Calculated properties

| formula | space group | method | shear modulus [GPa] | elastic modulus [GPa] | measured |
|---|---|---|---|---|---|
| monoclinic Rh<sub>7</sub>CuGe<sub>8</sub> | #8 | DFT-r2SCAN | 75 | 197 | - |
| Li2BaMgTe3 | C2/m | DFT-r2SCAN | 15 | 38 | - |
| orthorhombic Rb<sub>2</sub>MgH<sub>4</sub> | #62 | DFT-r2SCAN | 7 | 19 | - |
| orthorhombic Ta<sub>3</sub>Co<sub>2</sub>Ir<sub>9</sub>Zn<sub>4</sub> | #65 | DFT-r2SCAN | 121 | 308 | - |
| δ-LiAlO<sub>2</sub> | - | DFT-r2SCAN | 142 | 335 | - |
| dolomite-type SrSn(BO<sub>3</sub>)<sub>2</sub> | #148 | DFT-r2SCAN | 53 | 138 | - |
| RhBi | Cmcm | DFT-PBEsol | 31 | 86 | - |
| monoclinic Y<sub>2</sub>FeTiO<sub>6</sub> | #14 | DFT-r2SCAN | 77 | 203 | - |
| monoclinic Cu<sub>2</sub>Si<sub>4</sub>O<sub>9</sub> | #14 | r²SCAN+U+rVV10 | 27 | 60 | - |
| monoclinic InGaTe<sub>2</sub> | #8 | DFT-r2SCAN | 10 | 24 | - |
| monoclinic Ba<sub>3</sub>FeW<sub>2</sub>O<sub>12</sub> | #15 | DFT-r2SCAN | 24 | 64 | - |
| trigonal Ni<sub>4</sub>Ta<sub>2</sub>O<sub>9</sub> | #165 | r²SCAN+U | 77 | 204 | - |
| rhombohedral Th<sub>7</sub>Sc<sub>3</sub>Pt<sub>7</sub>Au<sub>3</sub>Pb<sub>7</sub>Sn<sub>3</sub> | #160 | r²SCAN+rVV10 | 44 | 116 | - |
| rhombohedral PbV<sub>2</sub>O<sub>7</sub> | #167 | r²SCAN+U | 21 | 50 | - |
| triclinic K<sub>12</sub>(AsO<sub>5</sub>)(AsO<sub>4</sub>)<sub>3</sub> | #1 | r²SCAN+rVV10 | 15 | 39 | - |
| Hf4Ti2TlPbB10 | P3m1 | DFT-r2SCAN | 127 | 303 | - |
| Ba4Cd4Ge19 | I-43m | DFT-r2SCAN | 33 | 83 | - |
| Co6Ga2N | I4/mmm | DFT-r2SCAN | 75 | 200 | - |
| KBaSb | F-43m | r²SCAN+rVV10 | 10 | 26 | - |
| monoclinic SrCa<sub>3</sub>Ti<sub>4</sub>O<sub>12</sub> | #6 | DFT-r2SCAN | 90 | 228 | - |
| trigonal PtBiSb | #156 | r²SCAN+D4 | 14 | 37 | - |
| MgAl2O4 | Imma | DFT-r2SCAN | 128 | 317 | MgAl2O4 (Fd-3m): shear modulus 108 GPa; MgAl2O4 (spinel, Fd-3m): Young's modulus 275 GPa (polycrystal, 293 K) |
| cubic Pd<sub>3</sub>TeO<sub>6</sub> | #206 | DFT-r2SCAN | 48 | 132 | - |
| cubic Zr<sub>7</sub>Ta<sub>2</sub>N<sub>9</sub> | #225 | DFT-r2SCAN | 155 | 393 | - |
| triclinic Co<sub>6</sub>O<sub>7</sub>(OH)<sub>5</sub> | #1 | r²SCAN+U | 129 | 316 | - |
| Nd3Si6N11 | P-421m | DFT-r2SCAN | 103 | 261 | - |
| Be2GaPN4 | Pmn21 | DFT-r2SCAN | 169 | 406 | - |
| hexagonal Ni<sub>6</sub>P<sub>2</sub>S | #189 | r²SCAN+rVV10 | 14 | 42 | - |
| AuGaO2 | P63/mmc | DFT-r2SCAN | 60 | 162 | - |
| orthorhombic RbMnZnAs<sub>2</sub> | #62 | DFT-r2SCAN | 25 | 63 | - |
| trigonal Zr<sub>9</sub>SiTe<sub>15</sub> | #156 | DFT-r2SCAN | 19 | 47 | - |
| tetragonal Mn<sub>2</sub>SnO<sub>6</sub> | #136 | DFT-r2SCAN | 113 | 292 | - |